## monoclinic HfO2 (P2_1/c, monoclinic), Sc–vacancy defect pair (Sc_Hf–V_O), charge -1, on the O site with 4 Hf at 2.14 to 2.25 Å, atom: Sc with 6 O at 2.06 to 2.31 Å, part of the defect
r2SCAN ΔSCF results
remark: such values missed their lab check, which had only other elements
Sc 2p core-level binding energy shift relative to substitutional Sc on the Hf site in charge state -1: -0.79 eV
Sc 2p BE shift due to initial-state effects, relative to the Sc-on-Hf defect at q = -1: -0.21 eV
final-state screening term in ΔEB(Sc 2p) relative to Sc_Hf(q = -1): -0.58 eV

## polar o-HfO2 co-doped on the cation sublattice with La (6.25%) and Nb (6.25%), (001) film at +2% biaxial strain, one quasi-random Hf28La2Nb2O64 cell, uniform polarization reversal with oxygen crossing the cation planes, through Pbcm
HSE06 on r2SCAN+rVV10 geometries results
remark: not checked against measurements
transition-state energy for polarization switching, relative to the initial polar state: 199.2 meV per formula unit

## bilayer of GaSe-type GaInS2 (S-In-Ga-S from the bottom) on PtSe2 sliding from AbC AbbA to AbC BccB stacking, sites lettered from the bottom, anions in capitals, strained to a common lattice
rev-vdW-DF2 results
remark: not checked against measurements
in-plane lattice constant: 3.723 Å
change in the electrostatic potential step (top vacuum minus bottom vacuum): -75.5 mV
switchable 2D polarization (half the absolute change in out-of-plane dipole moment per unit area): 0.334 pC/m

## gas-phase dissociative ionization e⁻ + VCp(OH) → VCp + OH⁺ + 2 e⁻
ωB97M-V//ωB97X-D3(BJ) results
remark: not checked against measurements
thermochemical onset at 0 K: 18.45 eV

## In-Ga-Zn oxide (amorphous, 2:3:1 metal atomic ratio), O atom (bonded to 1 In and 2 Ga; to 2 In and 2 Ga without the defect; 3.09 Å from the defect) at an O vacancy (charge 0; the missing O was bonded to 3 In; nearest metals In at 1.4 Å, In at 2.1 Å, In at 2.2 Å, Ga at 3.1 Å and Zn at 3.3 Å)
r2SCAN results
remark: such values missed their lab check; a learned potential made the glass
¹⁷O quadrupolar coupling constant C_Q: 4.78 MHz
asymmetry parameter of the nuclear quadrupole interaction: 0.40

## h-BN, C–N defect pair (C_B–N_B), at the measured lattice, charge 0, spin 1/2, about C1 symmetry, nucleus: B with 3 N at 1.46 to 1.48 Å, 2.5 Å from the atom with the most spin
HSE06 results
remark: in a test radical the isotropic part was over 25% off the all-electron value
smallest-magnitude ¹¹B A-tensor principal component: 9.03 MHz
middle ¹¹B hyperfine tensor eigenvalue (ordered by magnitude): 11.7 MHz
boron-11 HFC principal value (largest in magnitude): 19.6 MHz
core polarisation term of the ¹¹B isotropic HFCC: -4.37 MHz

## (010)-oriented β-Ga2O3 with a hydroxylated surface, 5.8 terminal and 5.8 bridge-bonded OH per nm², reaction O-Sn(tBu)(NMe2)2* + H2O → O-Sn(tBu)(NMe2)(OH)* + HNMe2 (co-reactant's ligand exchange; following O-H* + Sn(tBu)(NMe2)3 → O-Sn(tBu)(NMe2)2* + HNMe2; the grafted Sn is bonded to one O and one OH of the surface), 1.37 nm² cell
r2SCAN+rVV10 results
lower limit of the transition-state imaginary frequency: 964 cm^-1

## amorphous In-Ga-Zn oxide (In:Ga:Zn = 1:3:6), H atom (neighbours Zn at 1.58 Å (which has 3 O), In at 2.23 Å (5 O); nearest O at 2.47 and 2.54 Å) at interstitial H (charge -1; as H on metal; nearest metals Zn at 1.6 Å, In at 2.2 Å, Zn at 2.6 Å, Ga at 2.7 Å and Ga at 3.1 Å)
r2SCAN results
remark: such values missed their lab check, which had only other elements; a learned potential made the glass; usually not the lowest form at this charge; includes a lasting rearrangement of the glass
NQCC C_Q for ²H: 0.076 MHz
asymmetry parameter of the nuclear quadrupole interaction: 0.09

## •Si≡Si3 defect near the HfO2/Si(001) interface, 0.7 Å into the Si from interface 2, the lower (001) face of Si against HfO2, total charge 0, reaction: Si• + H2S → Si-SH + H
LC-ωPBE results
remark: one path at one site in one model; a route with other bond changes is lower; the released atom ends up bonded, not free; not checked against measurements
energy of the transition state with respect to the neutral dangling bond plus free H2S: 0.62 eV

## W (Im-3m, cubic), Cd diffusing by the vacancy mechanism, on W's site, paired with a vacancy of W
r2SCAN results
remark: not checked against measurements
activation energy for migration in three dimensions: 2.09 eV
highest saddle-point energy for solute jumps, relative to the most stable solute–vacancy pair: 0.56 eV
solute–vacancy binding energy (positive = attractive): 0.70 eV

## monoclinic ZrO2, Ga–N defect pair (Ga_Zr–N_O), charge +3, spin 1/2, on the O site with 3 Zr at a mean 2.09 Å, about C1 symmetry, nucleus: N with 2 O at 1.29 to 1.35 Å, 1 Ga at 1.94 Å and 1 Zr at 2.79 Å, part of the defect and with the most spin
DD-PBE0 on HSE06 geometries results
isotropic ¹⁴N hfcc: 40.1 MHz
dipolar hyperfine coupling T of ¹⁴N (A∥ = A_iso + 2T): 31.7 MHz
e²Qq/h (¹⁴N): 4.45 MHz
Voronoi atomic spin population ρ: 0.527 electrons

## reaction Ti(CH3)2Cp2* → Ti(cyclo[CCHCHCHCH])(CH3)2(Cp)* + H* on Si-terminated C54-TiSi2(111) precovered with 8.8 Si per nm², 1.82 nm² cell
RPBE//rev-vdW-DF2 results
remark: the search may have missed a lower arrangement of the layer; the clean surface was searched harder than the layer
coverage-induced shift of the transition-state energy from its clean-surface value, both relative to the gas phase: -0.45 eV